Task: estimate the CCSD(T)//ωB97X-D3(BJ) result for the Fe(CO) + I⁻ channel of DEA to gaseous FeI(CO) (remark: not checked against measurements; a ground state's spin is unsure).
Answer: reaction threshold energy from thermochemistry at 0 K 0.77 eV

Task: estimate the PBEsol ΔSCF on r2SCAN+rVV10 geometries result for a C atom (bonded to 3 H and Al, and to Mg of the surface) of intact adsorbed AlMe3 on clean (100)-oriented MgO surface (surface coverage 0.71 nm⁻²) (remark: not checked against measurements).
Answer: C 1s BE shift from the vapor-phase AlMe3 value for C with bonds to 3 H and Al -1.69 eV

Task: estimate the r2SCAN+rVV10 result for a freestanding anatase-phase (I41/amd) TiO2 nanosheet with (101) faces and 4 cation layers (2×1 cell, with 2 × (O replaced by 2 F) on each face per 39 Å² cell) (remark: not checked against measurements).
Answer: mean cation–anion bond length in cation layer 1 (numbered from the surface, average of the two faces) 1.922 angstrom and mean cation–anion bond length in cation layer 2 (numbered from the surface, average of the two faces) 1.945 angstrom

Task: estimate the BEEF-vdW on rev-vdW-DF2 geometries result for an ordered monolayer of the phosphonic acid C12H27O3P (R-PO(OH)2 → RPO3H* + H*, R = dodecyl, H* on a surface anion) on clean (001) surface of monoclinic WO3 (3.69 molecules/nm², 2 per cell) (remark: not checked against measurements; protons moved, so the layer isn't quite the equation's product).
Answer: grafting energy per molecule from the vapour onto the ungrafted surface (favourable when negative) -2.08 eV

Q: What does r2SCAN+rVV10 give for a short-circuited LaNiO3/BaTiO3/LaNiO3 (001) capacitor with a tetragonal P4mm film and NiO2-terminated electrodes (17 cation-containing layers, BaO facing the electrodes, cubic LaNiO3 perovskite strained into registry with the film, atomically abrupt, monodomain) (remark: not checked against measurements; a band edge is near the Fermi level in r2SCAN+rVV10, so carriers may spill into the film)?
A: The P_z(E = 0) of the mid-film structure is 23.1 μC cm⁻².

Task: estimate the rev-vdW-DF2 result for pseudomorphic Os on Ti(0001) (remark: the same calculation in r2SCAN+rVV10 missed its lab check on wetting; the slab's magnetism may be an artefact).
Answer: energy change per atom on transferring metal from its unstrained bulk to monolayer 3 0.12 eV

Task: estimate the r2SCAN result for a substitutional beryllium impurity at the aluminum site (BeAl) in corundum (aluminum(III) oxide).
Answer: number of unpaired electrons in the +3 charge state 0.0, number of unpaired electrons in the 0 charge state 1 and number of unpaired electrons in the -1 charge state 0.0

Q: What does rev-vdW-DF2 give for Al(Me-amd)I adsorbed on Al-terminated θ-CuAl2(001) (Me-amd: N,N'-dimethylacetamidinate)?
A: The d_C–C of the adsorbed species is 1.52 angstrom and the d_Al–I of the adsorbed species is 2.54 angstrom.

Task: estimate the BEEF-vdW on rescaled rev-vdW-DF2 geometries result for Ta_Nb in NbSi2(10-12) (Si-terminated, site depth 1.2 Å) (remark: the same calculation in rev-vdW-DF2 missed its lab check on pure metals).
Answer: substitutional energy of Ta at the Nb site (μ_Ta and μ_Nb from the pure solids) 0.25 eV and E_segr from a like site at 4.1 Å depth to this site (negative if exothermic) 0.04 eV

Q: What does B3LYP-D4/C-PCM with no outer waters give for the uncharged aqueous species [Ru(NO3)(OH)(H2O)4] (octahedral, singlet, ligand bound by 1 O; ligand, in any protonation state: nitrate)?
A: The d(O–H) of the most positively charged hydrogen is 0.972 angstrom, the zero point energy E_ZP is 339.1 kJ mol⁻¹ and the coordination number of ruthenium is 6.

Task: estimate the r2SCAN ΔSCF result for a Ga atom (with a share of the trapped electrons; neighbours O at 1.91, 1.92 and 1.95 Å; nearest metal Zn at 2.37 Å; 2.94 Å from the defect) at interstitial H (charge -1; as a hydroxyl; nearest metals Ga at 2.3 Å, Zn at 2.5 Å, Ga at 2.8 Å, Zn at 2.8 Å and Ga at 2.9 Å) in amorphous In-Ga-Zn oxide (In:Ga:Zn = 1:3:2) (remark: not checked against measurements; a learned potential made the glass; metals trap two of the electrons, and in HSE06 such forms are almost never as stable as charge +1; without the cell's charged background, about 0.2 eV higher per unit of positive charge).
Answer: Ga 2p binding energy relative to the average for gallium in the defect-free film -0.82 eV

Task: estimate the HSE06 ΔSCF on r2SCAN+rVV10 geometries result for a surface O atom (bonded to 2 La, and to Hf of the adsorbate; 0.2 Å below the adsorbate-free surface's top heavy atom; one of 2 alike) beside the adsorbed product of the step O-H* + O-Hf(NEtMe)3* → (O)2Hf(NEtMe)2* + HNEtMe (earlier: Hf(NEtMe)4 binds at O-H and loses NEtMe as HNEtMe) on (0001) face of hexagonal-phase La2O3 after hydroxylation, with OH at an areal density of 10.0 nm⁻² (surface coverage 0.83 nm⁻²) (remark: its lab check passed, but had no case like this; one of several forms of this termination; the surface is metastable, as it has a lower form; the product may have lower forms; a little less sure, as it converged slowly).
Answer: O 1s binding energy (referenced to the vacuum level of the adsorbate-free surface, calibrated to one measured line) 532.47 eV

Q: What does DD-PBE0 on HSE06 geometries give for a substitutional copper impurity at the zirconium site (CuZr) in m-zirconium(IV) oxide (charge 0, spin 1/2, about C1 symmetry, nucleus: Cu with 4 O at 1.81 to 1.89 Å, part of the defect, 3.07 Å from the atom with the most spin) (remark: not checked against measurements)?
A: The e²Qq/h for ⁶³Cu is 95.3 MHz.

Q: What does DD-PBE0 on HSE06 geometries give for hydrogen at an interstitial site (H(i)) in hexagonal boron nitride (at the measured lattice, charge 0, spin 1/2, about C3v symmetry, nucleus: B with 3 N at 1.44 to 1.45 Å, 2.43 Å from the atom with the most spin, mean of 3 alike) (remark: this charge is never the stable one)?
A: The isotropic ¹¹B hyperfine coupling constant is -1.26 MHz, the ¹¹B anisotropic hyperfine constant b (A∥ = a + 2b) is 1.12 MHz, the e²qQ/h for ¹¹B is 3.74 MHz and the N↑ − N↓ in the atom's Voronoi cell is 0.003 electrons.

Task: estimate the LDA result for rutile-structured TiO2 with 2 dysprosium substituted for titanium and 1 missing oxygen atom per 12 formula units (stress-free P1 structure, lowest-energy arrangement identified) (remark: not checked against measurements; the rutile cell is partly reconstructed; the rutile cell can't hold a distortion that may lower it; 4f levels left out).
Answer: calculated energy band gap 1.99 eV

Q: What does PBEsol give for the band of the O-H stretch of weakly hydrogen-bonded OH bonded to Si (the higher in wavenumber of 2 such; one mode per cell) at the reacting site before the step Hf-O-H* + ZrCl4 → Hf-O-ZrCl3* + HCl (earlier: HfCl4 binds at O-H and loses Cl as HCl, then H2O replaces the grafted group's Cl with OH, releasing HCl (three times)) on α-cristobalite SiO2(101) with a single-silanol density of 4.9 nm⁻² (cell area 1.6 nm²) (remark: such values missed their lab check in r2SCAN+rVV10)?
A: The harmonic frequency ω is 3590 cm⁻¹.

Q: What does RPBE + transition-state theory with r2SCAN vibrations give for orthorhombic Rh2Si in Pnma, orthorhombic (Rh excess of 0.2 at.%) (remark: the same calculation in r2SCAN missed its lab check on diffusion in compounds; a lower path may exist)?
A: The Arrhenius activation energy of the a-axis net-transport diffusion coefficient (not the tracer one) of Si at 300 °C is 2.85 eV, the log10 D_Si (cm²/s) at 100 °C, ∥ a, net transport, not tracer is -40.9, the log10 D_Si (cm²/s) at 300 °C, ∥ a, net transport, not tracer is -27.6 and the log10 D_Si (cm²/s) at 400 °C, ∥ a, net transport, not tracer is -23.9.

Task: estimate the r2SCAN+rVV10 on rescaled PBEsol geometries result for the step along [011] on the (100) surface of cubic aluminium (Al) in Fm-3m, cubic (vicinal model: unreconstructed (7 -1 1), single-height steps, terrace width = 9.9 Å) (remark: this method missed its lab check; not converged with the slab's thickness or the k-mesh).
Answer: formation energy per step-edge period 135 meV and E_step per unit length 47.9 meV/Å

Q: What does optB88-vdW//r2SCAN+rVV10 give for a full inhibitor layer of butanal (bound by butanal → C4H7O* + ½ H2) on bare ruthenium(0001) (inhibitor coverage 3.8 nm⁻² (molecules), 1.57 nm² cell) (remark: r2SCAN+rVV10 missed its lab check on layers' densities and losses)?
A: The average ΔE of reaction per molecule is -1.17 eV and the reaction energy for refilling the vacancy left by the most weakly bound molecule is -0.97 eV.

Task: estimate the rev-vdW-DF2 result for the band of the N-C stretch of CH2 bonded to C and N (mixed with the rock of CH3 bonded to C; C-C stretch of CH3 bonded to C; the lower in wavenumber of 2 such; one mode per cell) at the reacting site after the step Si-H* + Hf(NEtMe)4 → Si-Hf(NEtMe)3* + HNEtMe on 2×1-reconstructed (100) face of silicon with one hydrogen atom chemisorbed on every dimer atom (cell area 1.2 nm²) (remark: not checked against measurements; the product may have lower forms).
Answer: IR intensity per cell with the field normal to the surface 0.0 km/mol

Task: estimate the HSE06 result for amorphous ZrO2 on amorphous SiO2 (interface index 2) (remark: one small model of the interface; this method missed its lab check).
Answer: valence band offset, VBM of amorphous ZrO2 minus VBM of amorphous SiO2 0.46 eV and conduction band minimum of amorphous SiO2 relative to the conduction band minimum of amorphous ZrO2 1.95 eV

Task: estimate the LDA result for Ce-doped orthorhombic Pbcn HfO2 with 6.25% of cation sites doped (ε_xx = ε_yy = -3% referred to the polar phase's (001) plane, this phase's own lowest-energy orientation, one SQS realization, Hf30Ce2O64) (remark: not checked against measurements).
Answer: short lattice constant of the pseudocubic cell 4.856 angstrom, intermediate pseudocubic lattice parameter 5.044 angstrom and longest edge of the pseudocubic cell 5.715 angstrom

Task: estimate the RPBE + transition-state theory with r2SCAN vibrations result for the Sc adatom on Al-terminated L12 Al3Sc(210) (most stable termination, unreconstructed) (remark: the same calculation in r2SCAN missed its lab check on pure metals' adatoms; uses lower magnetic states in which it wasn't relaxed; this ideal face wouldn't be stable in equilibrium).
Answer: log10 of the surface-defect hopping diffusivity in cm²/s at 300 °C, parallel to [001] -8.4

Q: What does ωB97M-V//ωB97X-D3(BJ) give for gaseous BH2(NMe2) (name: (dimethylamino)borane) (remark: not checked against measurements)?
A: The first adiabatic ionization energy is 9.16 eV.